First-principles data

Crystal, Space group, Case, Functional, Tensile surface stress averaged over directions [N/m]
Ir3RuO8, Immm, "(001) face, top layer 2 O, then RuIr3O4", r2SCAN meta-GGA, 1.2
Pt2Y5Sb, I4/mcm, "(101) face, top layer a half-occupied layer of Y, then Y and Pt", r2SCAN meta-GGA, 0.5
BiCuBa, P6_3/mmc, "(10-12) face, top layer CuBi, then 2 Ba", r²SCAN+rVV10, 0.2
Mn2CrO5, P-1, "(-322) surface, ending in Mn2CrO5 over Mn2CrO5", r2SCAN meta-GGA, -0.3
NbV2S, Cmcm, "(100) surface, ending in NbV2S over NbV2S", r2SCAN meta-GGA, 1.4
ScBa2O4, I4/mmm, "(101) face, top layer a half-occupied layer of O, then Ba", r2SCAN meta-GGA, -0.1
Au2Sc, I4/mmm, "(110) face, top layer Au2Sc, then Au2Sc", r2SCAN meta-GGA, 1.8
PdGe2, Fm-3m, "(110) face, top layer a half-occupied layer of PdGe2, then PdGe2", r2SCAN meta-GGA, 1.5